DFT results

Compound & Symmetry & System & Functional & Remark & Calculated largest eigenvalue gap in the neighborhood of the Fermi level [eV] & Calculated energy separation between the highest filled and lowest empty states [eV] \\
\hline
CdZn₂Te₃ & Cc & substitutional Tl impurity at the Cd site (Tl(Cd)), 1 out of 6 & M08-HX & doubtful & 2.244 & 2.244 \\